bare TiN(100), bis(ethylbenzene)molybdenum adsorbed on a full inhibitor layer of trimethoxy(propyl)silane (bound by Si(nPr)(OMe)3 → SiC5H13O2* + CH3O*; 1.7 per nm²), less one molecule per cell,, 1.78 nm² cell
functional: transition-state theory on optB88-vdW//r2SCAN+rVV10
remark: not checked against measurements; its electronic state is in doubt; with estimated vibrations
Arrhenius activation energy E_a,des for desorption of the intact molecule, T = 250 °C: 1.05 eV
log10 of the molecular desorption rate constant in s⁻¹ at 150 °C: 5.9
log10 of the molecular desorption rate constant in s⁻¹ at 250 °C: 8.3
log10 of the molecular desorption rate constant in s⁻¹ at 350 °C: 9.9

amorphous SiO2 with 4.1 OH/nm², MoOF4 adsorbed on a full inhibitor layer of (dimethylamino)trimethylsilane (bound by SiMe3(NMe2) + H* → SiC3H9* + C2H7N; 2.8 per nm²), less one molecule per cell,, 1.45 nm² cell
functional: transition-state theory on optB88-vdW//r2SCAN+rVV10
remark: not checked against measurements; one patch of a glass that a learned potential made; the slab has a lower form; with estimated vibrations
Arrhenius activation energy E_a,des for desorption of the intact molecule, T = 400 °C: 0.79 eV
log10 of the molecular desorption rate constant in s⁻¹ at 250 °C: 9.5
log10 of the molecular desorption rate constant in s⁻¹ at 400 °C: 11.2
log10 of the molecular desorption rate constant in s⁻¹ at 550 °C: 12.3

bare tungsten(110), MoO2Cl2 adsorbed on a full inhibitor layer of butanal (bound by butanal → C4H7O* + ½ H2; 4.0 per nm²), 1.48 nm² cell
functional: transition-state theory on rev-vdW-DF2//r2SCAN+rVV10
remark: not checked against measurements; with estimated vibrations
Arrhenius activation energy E_a,des for desorption of the intact molecule, T = 400 °C: 0.97 eV
log10 of the molecular desorption rate constant in s⁻¹ at 250 °C: 8.6
log10 of the molecular desorption rate constant in s⁻¹ at 400 °C: 10.7
log10 of the molecular desorption rate constant in s⁻¹ at 550 °C: 12.0

β-Si3N4(0001) with 6.0 OH and 6.0 NH per nm², tetrakis(dimethylamido)hafnium adsorbed on a full inhibitor layer of bis(dimethylamino)dimethylsilane (bound by SiMe2(NMe2)2 + H* → SiC4H12N* + C2H7N; 2.0 per nm²), less one molecule per cell,, 1.50 nm² cell
functional: transition-state theory on ωB97M-V//r2SCAN+rVV10
remark: not checked against measurements; the slab has a lower form; with estimated vibrations
Arrhenius activation energy E_a,des for desorption of the intact molecule, T = 250 °C: 1.08 eV
log10 of the molecular desorption rate constant in s⁻¹ at 150 °C: 6.2
log10 of the molecular desorption rate constant in s⁻¹ at 250 °C: 8.7
log10 of the molecular desorption rate constant in s⁻¹ at 350 °C: 10.3

bare ruthenium(0001), tetrakis(tert-butoxo)hafnium adsorbed on a full inhibitor layer of bis(dimethylamino)dimethylsilane (bound by SiMe2(NMe2)2 → SiC6H17N2* + ½ H2; 1.9 per nm²), less one molecule per cell,, 1.57 nm² cell
functional: transition-state theory on rev-vdW-DF2//r2SCAN+rVV10
remark: not checked against measurements; with estimated vibrations
Arrhenius activation energy E_a,des for desorption of the intact molecule, T = 250 °C: 1.08 eV
log10 of the molecular desorption rate constant in s⁻¹ at 150 °C: 7.9
log10 of the molecular desorption rate constant in s⁻¹ at 250 °C: 10.4
log10 of the molecular desorption rate constant in s⁻¹ at 350 °C: 12.1

amorphous Al2O3 with 7.2 OH/nm², MoO2Cl2 adsorbed on a full inhibitor layer of methanethiol (bound by MeSH + OH* → CH3S* + H2O; 4.5 per nm²), less one molecule per cell,, 1.11 nm² cell
functional: transition-state theory on r2SCAN+rVV10
remark: not checked against measurements; one patch of a glass that a learned potential made; the slab has a lower form; with estimated vibrations
Arrhenius activation energy E_a,des for desorption of the intact molecule, T = 400 °C: 1.36 eV
log₁₀ of the Arrhenius prefactor for desorption of the intact molecule, in s⁻¹, at 400 °C: 19.1
log10 of the molecular desorption rate constant in s⁻¹ at 250 °C: 6.0
log10 of the molecular desorption rate constant in s⁻¹ at 400 °C: 8.9
log10 of the molecular desorption rate constant in s⁻¹ at 550 °C: 10.7

amorphous HfO2 with 6.7 OH per nm², (cyclopentadienyl)tris(dimethylamido)hafnium adsorbed on a full inhibitor layer of trimethoxy(propyl)silane (bound by Si(nPr)(OMe)3 + H* → SiC5H13O2* + CH4O; 2.5 per nm²), less one molecule per cell,, 1.19 nm² cell
functional: transition-state theory on optB88-vdW//r2SCAN+rVV10
remark: not checked against measurements; one patch of a glass that a learned potential made; with estimated vibrations
Arrhenius activation energy E_a,des for desorption of the intact molecule, T = 250 °C: 1.22 eV
log10 of the molecular desorption rate constant in s⁻¹ at 150 °C: 4.6
log10 of the molecular desorption rate constant in s⁻¹ at 250 °C: 7.4
log10 of the molecular desorption rate constant in s⁻¹ at 350 °C: 9.2